First-principles data

[DFT (r2SCAN)] gallium on the silicon site near the interface of SiO2 on polar-face Al0.25Ga0.75N, amorphous SiO2 on Al0.25Ga0.75N(000-1) (N face), interface no. 2, 5.8 Å from the interface into the SiO2, site with 4 O nearest neighbours (remark: one site in one model; a metastable level in HSE06; includes a wider rearrangement of the stack; involves a charge at which the stack's own anions bond to each other; not converged with the cell's size; the same calculation in HSE06 missed its lab check): (+2/0) charge transition level above the VBM of Al0.25Ga0.75N = 0.00 eV
[TASK] Ge_Al substitutional at a three-N-backed Al dangling-bond site near a Si3N4/polar-face Al0.25Ga0.75N interface, 0.7 Å deep in Al0.25Ga0.75N, measured from interface 1, its cation face (0001) adjoining Si3N4 (remark: one site in one model; one charge is only metastable; the same calculation in HSE06 missed its lab check): (0/-1) charge transition level above the VBM of Al0.25Ga0.75N = 4.16 eV, (-1/-2) charge transition level above the VBM of Al0.25Ga0.75N = 4.31 eV
[TASK] nitrogen vacancy near the interface of (0001)-oriented Al0.25Ga0.75N with Al2O3, 3.5 Å into the Al0.25Ga0.75N from interface 2 (N-face (000-1) Al0.25Ga0.75N against Al2O3), site bonded to 4 Ga (remark: one site in one model; not converged with the cell's size; the same calculation in HSE06 missed its lab check): (+3/+1) charge transition level above the VBM of Al0.25Ga0.75N = 0.46 eV